Computed values

When Sr2HfSnO6 in Fm-3m, no. 225 (at 6 GPa) is calculated with DFT (PBEsol), the mass per unit volume is 7.196 g cm⁻³, the average nearest-neighbor distance ⟨dNN⟩ is 2.182 Å and the ⟨d⟩ from the Sr site to its 4 NNs is 2.851 Å.